DFT results

* hexagonal Ta₂AlC (P6₃/mmc, #194), chlorine interstitial migration, in the fastest direction, within the (001) plane, under 1 bar of Cl2, as if the solution stayed dilute and no compound formed: r²SCAN+rVV10 + harmonic transition-state theory on rescaled r²SCAN geometries and vibrations (remark: not checked against measurements) log10 of the permeability in atoms/(m s) (100 °C) -42.1, log10 of the permeability in atoms/(m s) (400 °C) -15.4, log10 of the permeability in atoms/(m s) (800 °C) -3.0
* gas-phase reaction Cr(Me-amd)3 → Cr(Me-amd)2 + Me-amd, Me-amd: N,N'-dimethylacetamidinato: a collision-limit estimate on r²SCAN-D4//PBE0-D3(BJ) (remark: not checked against measurements) log10 of an upper bound on the high-pressure rate constant in s⁻¹ (200 °C) -12.7, log10 of an upper bound on the high-pressure rate constant in s⁻¹ (300 °C) -7.0, log10 of an upper bound on the high-pressure rate constant in s⁻¹ (400 °C) -3.0
* pre-reactive complex in the gas-phase insertion reaction of SiHCl₃ with GeH₂ to give GeH₃SiCl₃, singlet: ωB97X-D3(BJ) Si-H distance (bond that the reaction breaks) 1.46 Å, Si-H Mayer bond order (bond that the reaction breaks) 0.94, Si-Ge distance (bond that the reaction forms) 3.58 Å, Si-Ge Mayer bond order (bond that the reaction forms) 0.06, Ge-H distance (bond that the reaction forms) 3.42 Å, Ge-H Mayer bond order (bond that the reaction forms) 0.00
* monoclinic hafnia (P2₁/c, #14), vacancy–tungsten defect pair (VHf–WHf), charge -3, spin 1/2, about C1 symmetry, nucleus: O with 1 W at 1.96 Å and 2 Hf at 2.09 to 2.15 Å, 1.96 Å from the atom with the most spin: r²SCAN on HSE06 geometries quadrupole coupling eQVzz/h of ¹⁷O -2.74 MHz, net spin on the atom (in its Voronoi cell) 0.045 electrons
* non-crystalline In₂O₃, O atom (bonded to 4 In; 2.77 Å from the defect) at interstitial H (charge +1; as a hydroxyl; nearest metals In at 2.5 Å, In at 2.6 Å, In at 2.6 Å, In at 3.0 Å and In at 3.4 Å): r2SCAN (remark: such values missed their lab check; a learned potential made the glass) quadrupole coupling C_Q of ¹⁷O 4.35 MHz, field-gradient asymmetry η 0.51
* bare RuAl(110), ordered monolayer of the carboxylic acid C5H10O2 (R-COOH → RCOO* + ½ H2, R = butyl), 5.32 molecules per nm², 2 per cell: optB88-vdW on rev-vdW-DF2 geometries (remark: this kind of calculation missed its lab check; r2SCAN+rVV10's magnetism here may be an artefact; such changes were mostly too negative; noisy by about 0.05 eV) change in work function on coating -1.54 eV
* non-crystalline Ga-Zn oxide of metal composition Ga:Zn = 1:5, O atom (bonded to 4 Zn at 1.90 to 1.97 Å), defect-free, quenched sample 5: HSE06 on r²SCAN geometries (remark: such values missed their lab check; a learned potential made the glass) quadrupole coupling C_Q of ¹⁷O -1.63 MHz
* wurtzite ZnO (P63mc), Si on Zn's site next to a vacancy of Zn, charge 0, C1 symmetry, atom: the defect's Si, with 4 O as neighbours: r2SCAN (remark: further local modes may be missing) on-site force constant (stiffest axis, with all other atoms held) 46.4 eV/Å², on-site force constant (middle axis, with all other atoms held) 37.6 eV/Å², on-site force constant (softest axis, with all other atoms held) 35.9 eV/Å²
* COOH/Mo(110) with 2.3 EtCp nm⁻² preadsorbed, 1.75 nm² cell: r²SCAN+rVV10//rev-vdW-DF2 (remark: the same calculation in rev-vdW-DF2 missed its lab check on clean surfaces) formation energy (against H2O(g), CH4(g) and H2(g)) 0.88 eV
* bare Re(0001), ordered monolayer of the carboxylic acid C9H18O2 (R-COOH → RCOO* + ½ H2, R = octyl), 5.08 molecules per nm², 1 per cell: optB88-vdW on rev-vdW-DF2 geometries (remark: this kind of calculation missed its lab check; such changes were mostly too negative; noisy by about 0.05 eV) change in work function on coating -1.77 eV
* hexagonal lanthana (P3̄m1, #164), strontium-for-lanthanum substitution (SrLa), net spin 1 μB at charge 0 and 0 μB at charge -1: HISS (remark: the same atoms are lower as another defect; the host also self-traps holes; such barriers missed their lab check, and real ones can be far lower) classical capture barrier from the configuration-coordinate curves (hole capture at charge -1) 0.00 eV, Marcus capture barrier (hole capture at charge -1) 0.00 eV
* metal-ferroelectric-metal stack of (001)-oriented P4mm KNbO₃ and Au(001) electrodes at zero bias, 16 cation planes thick, ending in NbO2 below and KO above, fcc Au strained to fit the film, abrupt single-domain model, polarized toward the top interface, reached by spontaneous reversal from the opposite polarity, planes counted from the interface that the polarization points away from: r²SCAN+rVV10 (remark: not checked against measurements) density of states at the Fermi level in cation plane 13 0.0010 per eV per cation, density of states at the Fermi level in cation plane 14 3.9e-05 per eV per cation, density of states at the Fermi level in cation plane 15 0.012 per eV per cation, density of states at the Fermi level in cation plane 16 0.014 per eV per cation